Simulation summary

DFT-HSE06 predicts that ordered Ag5ZnAs0.5P0.5 (I4/mmm, tetragonal) has a theoretical band gap of 0.0 eV. HISS+SOC predicts that the (100) face of Ga1 In5 Sb6 (C2, monoclinic) (13.7 Å film) has a theoretical band gap of 1.0 eV. mBEEF predicts that the point defect Cr_Ca in cubic CaF2 (1 in 8) (remark: doubtful: it includes the strain energy of another functional's geometry) has a substitution energy of 5.3 eV. DFT-r2SCAN predicts that the neutral point defect V_Au in Au1 Fe2 Rh1 (P4/mmm, tetragonal) (32-atom cell) has a density of states within about 0.4 eV of the Fermi level of 0.677 states/eV per atom, a spin polarisation near the Fermi level of -60.71 %, a net spin moment of the cell of 58.22 μB and a largest spin moment on one atom of 3.308 μB. mBEEF predicts that the neutral point defect V_Pt (site 2 of 4) in ordered PtS0.25Se0.5Te1.25 (P3m1, trigonal) (36-atom cell, from the pure elements) (remark: doubtful: it includes the strain energy of another functional's geometry) has a formation energy of 1.9 eV. DFT-r2SCAN gives Mo1 Pt5 (Cmmm, orthorhombic) a density of states within about 0.2 eV of the Fermi level of 1.050 states/eV per atom. DFT-HSE06 predicts that the (110) face of Fe5 Pd1 Pt4 (P4/mmm, tetragonal) (7.6 Å film) has a work function of 4.6 eV. PET-OMat-S (machine-learned potential) gives CaRhSb2 (P4/nmm) a lowest optical phonon at the zone centre (negative if imaginary) of 13.45 cm⁻¹.